Calculated properties

When solid Mn(C11H12N)(CO)3 (molecular crystal, space group P-1, 2 formula units per primitive cell) is calculated with r2SCAN-D4//rev-vdW-DF2 (remark: the same calculation in rev-vdW-DF2 missed its lab check on differences between like compounds), the ΔE_sub (static, no vibrations) is 108.4 kJ mol⁻¹, the subl. enthalpy (298 K) is 103.3 kJ mol⁻¹ and the dispersion component (D4) of the static energy of sublimation is 63.5 kJ mol⁻¹. When the sublimation Ca2(C9H21N2O)2(hmds)2(s) → Ca2(C9H21N2O)2(hmds)2(g) (C9H21N2O has SMILES CCC([O-])(CN(C)C)CN(C)C) (molecular crystal, space group Pbca, 4 formula units per primitive cell, hypothetical packing copied from the Sr analogue) is calculated with rev-vdW-DF2 (remark: this method missed its lab check on differences between like compounds; this functional's sublimation energies depend on the pseudopotentials), the ΔE_sub (static, no vibrations) is 195.2 kJ mol⁻¹, the approximate solid-to-gas enthalpy change at 298 K (static energy change − 2RT) is 190.3 kJ mol⁻¹, the negative of the intermolecular lattice energy is 204.6 kJ mol⁻¹ and the energy change upon gas-phase geometry optimization of a molecule extracted from the crystal is -9.3 kJ mol⁻¹. When solid Bi(C3H5O)3 (C3H5O has SMILES C=CC[O-]) (molecules joined by long bonds, space group P-1, 8 formula units per primitive cell, an ordered model of a disordered crystal) is calculated with r2SCAN-D4//rev-vdW-DF2 (remark: the same calculation in rev-vdW-DF2 missed its lab check on differences between like compounds), the ΔE_sub (static, no vibrations) is 164.5 kJ mol⁻¹, the approximate solid-to-gas enthalpy change at 298 K (static energy change − 2RT) is 159.5 kJ mol⁻¹ and the dispersion component (D4) of the static energy of sublimation is 59.5 kJ mol⁻¹. We ran rev-vdW-DF2 on crystalline Os₃(CO)₁₀H₂ (molecular crystal, space group P-1, 2 formula units per primitive cell) (remark: this method missed its lab check on differences between like compounds; this functional's sublimation energies depend on the pseudopotentials) and found that its ΔE_sub (static, no vibrations) is 104.3 kJ mol⁻¹, its subl. enthalpy (298 K) is 99.4 kJ mol⁻¹, its negative of the intermolecular lattice energy is 109.1 kJ mol⁻¹ and its energy change upon gas-phase geometry optimization of a molecule extracted from the crystal is -4.8 kJ mol⁻¹.